Simulation summary

Within r2SCAN with semicore states, an O atom (bonded to 2 In, 1 Ga and 1 Zn at 1.88 to 2.15 Å) in In-Ga-Zn oxide (amorphous, 10:1:1 metal atomic ratio) (non-defective cell, melt-quench realization 4) (remark: such values missed their lab check; a learned potential made the glass) is found to have a ¹⁷O quadrupole coupling constant (C_Q) of 2.39 MHz.

An O atom (bonded to 3 In and 1 Zn; to 2 In and 1 Zn without the defect; 3.86 Å from the defect) at an O vacancy (charge 0; the missing O was bonded to 2 In and 1 Zn; nearest metals In at 1.7 Å, Zn at 1.7 Å, In at 1.8 Å, Zn at 3.4 Å and Zn at 3.5 Å) in a-InZnO (In:Zn = 1:1) was studied in HSE06 on r2SCAN geometries (remark: such values missed their lab check; a learned potential made the glass), where its ¹⁷O quadrupole coupling constant (C_Q) equals 4.20 MHz.

B at the Σ5 (310)[001] symmetric tilt grain boundary in bcc W (one solute atom per 0.79 nm²) was studied in PBEsol (remark: only its sign in r2SCAN was checked against measurements), where its change in ideal work of separation per segregant atom, Rice-Wang thermodynamic model, segregant at its most favourable site on either fracture surface (negative if embrittling) equals 0.54 eV.

gaseous MoCp(OH)⁻ (doublet, anion of: (cyclopentadienyl)(hydroxo)molybdenum) was studied in ωB97X-D3(BJ), where its zero-point vibrational energy (ZPVE) equals 2.579 eV.

aqueous Ge–H oxidation of GeH3-H with HO2⁻ as the oxidizing agent (+3 explicit H2O, 1 M etchant, 1-step oxidation) was studied in ωB97M-V/C-PCM//B3LYP-D4 (remark: this method missed its lab check), where its free energy of the pre-reaction complex with respect to the isolated reactants at 25 °C equals 26.9 kJ mol⁻¹ and its Gibbs energy ΔG of the post-reactive complex relative to the reactants at infinite separation (25 °C) equals -342.7 kJ mol⁻¹.

KAu4Sn2 (space group I-4c2) (DFT-r2SCAN optimised crystal structure) was studied in r2SCAN + Boltzmann transport with a constant mean free path (remark: this method missed its lab check; the bands' parts of the mean Hall coefficient nearly cancel, so unequal scattering could change even its sign), where its ordinary R_H (B ∥ a, B → 0, 295 K) equals -3.48 ×10⁻¹⁰ m³/C, its low-field ordinary Hall coefficient R_H at 295 K for B ∥ c equals 9.83 ×10⁻¹⁰ m³/C and its ordinary R_H at 295 K (low-field limit, directional average, negative if electron-like) equals 0.955 ×10⁻¹⁰ m³/C.

Within harmonic transition-state theory on optB88-vdW//rev-vdW-DF2, the elementary step CH3N(CH2)NH2* + * → CH3N(CH)NH2* + H* on Ru(0001) (remark: the same calculation in rev-vdW-DF2 missed its lab check on barriers) is found to have a log10(k_1/s⁻¹), forward step, T = 200 °C of 8.2, a log10(k_1/s⁻¹), forward step, T = 300 °C of 9.1, a log10(k_1/s⁻¹), forward step, T = 400 °C of 9.7 and a lg(k_rev/s⁻¹) at 300 °C, site-normalised, unit coverages of 7.1.

the gas-phase dissociation ZrCl4(PMe3)⁺ → ZrCl3(PMe3) + Cl⁺ was studied in ωB97M-V//ωB97X-D3(BJ) (remark: not checked against measurements), where its ΔE_diss(0 K) equals 9.17 eV.

the second intermediate in the aqueous cleavage of the Si-Ge bond of SiH2(GeH3)-GeH3 (a cluster model of SiGe) by OH⁻ (3 further explicit waters, etchant at 1 mol/L, associative path; at this point: with the bond broken and a new group on the center) was studied in B3LYP-D4/C-PCM, where its length of the Si–Ge bond to the leaving group equals 4.155 Å, its interatomic distance between Si and O in the new bond equals 1.663 Å and its angle between the newly formed bond and the leaving-group bond equals 90 deg.

I_Si in C40 MoSi2 (best-case growth conditions for incorporation, μ_I = -1.06 eV and μ_Si = -0.49 eV with the elemental standard states as zero) was studied in r2SCAN with HSE06 band edges (remark: an unsure finite-size correction; not checked against measurements), where its formation energy in the +3 charge state with the Fermi level at the valence band maximum equals 7.24 eV, its formation energy in the +2 charge state with the Fermi level at the valence band maximum equals 7.68 eV, its formation energy in the +1 charge state with the Fermi level at the valence band maximum equals 8.10 eV and its defect formation enthalpy with the Fermi energy at midgap equals 8.05 eV.

Within r2SCAN+rVV10, wurtzite-type Al0.75Sc0.25N with zinc substituted on 8.33% and silicon on 8.33% of the cation sites (0 GPa, Al28Sc12Si4Zn4N48 quasirandom supercell, single configuration) is found to have an effective number of nearest neighbors of Zn of 3.9, an average bond length of Zn of 2.039 Å, an effective number of nearest neighbors of N of 3.6 and an average bond length of N of 1.915 Å.

The (H_i + P_Si) complex in 4H-SiC (4H polytype, charge +1, spin 1/2, on the hexagonal site of Si, about C3v symmetry, nucleus: P with 1 H at 1.75 Å and 3 C at 1.77 Å, part of the defect and with the most spin) was studied in PBEsol on HSE06 geometries (remark: this charge is never the stable one; the isotropic part lacks core polarization; in a test radical the isotropic part was over 25% off the all-electron value), where its isotropic ³¹P hyperfine coupling constant equals 340 MHz and its ³¹P dipolar HFC A_dip (A∥ = A_iso + 2A_dip) equals 169 MHz.